Computed values

We ran AM05 on Ba2TiSnO6 in Amm2 and found that its calculated energy band gap is 2.12 eV.